Calculated properties

clean GaAs (111)B substrate with the (2×2) surface structure, neutral S atom on As's site, 1.66 nm² surface cell by RPBE//r²SCAN+rVV10 (remark: r2SCAN+rVV10 missed its lab check; includes a rearrangement of the surface) → segregation energy from the fifth atomic layer to an adatom's place (negative if favourable) 0.39 eV, segregation energy from the fifth atomic layer to the top atomic layer (a site that bears an adatom) (negative if favourable) -0.31 eV